orthorhombic PtSi (Pnma), using the NiSi cell parameters by DFT-PBEsol → density of states within about 0.2 eV of the Fermi level 0.187 states/eV per atom
tetragonal TlGaSb2 (P4/mmm) by rev-vdW-DF2 (remark: doubtful: the k-mesh, or the interpolation on it, may be too coarse) → density of states within about 0.2 eV of the Fermi level 0.410 states/eV per atom, mean Fermi velocity 7.215 10⁵ m/s